Within r2SCAN+rVV10, a top Ga atom (originally bonded to 3 O) carrying 1 SCH3 (the surface has 1 H on its O atoms) on bare β-Ga2O3(010) (1.37 nm² cell) (remark: the surface is metastable, as it has a lower form) is found to have a Bader charge of the Ga atom of 1.81 e, a total Bader charge of the ligands of -0.34 e, an outward displacement of the Ga atom of 0.37 Å, a length of the Ga atom's shortest bond to the surface of 1.78 Å and a number of the Ga atom's remaining bonds to the surface of 3.
A top Ga atom (originally bonded to 5 F) carrying 2 Me2amd (the surface has 2 F fewer; Me2amd = N,N'-dimethylacetamidinate) on GaF3(01-12) at its fivefold site (2.01 nm² cell) was studied in r2SCAN+rVV10 (remark: a state may be metastable), where its Bader charge of the Ga atom equals 2.03 e, its total Bader charge of the ligands equals -0.82 e, its outward displacement of the Ga atom equals 1.14 Å, its length of the Ga atom's shortest bond to the surface equals 1.90 Å and its number of the Ga atom's remaining bonds to the surface equals 3.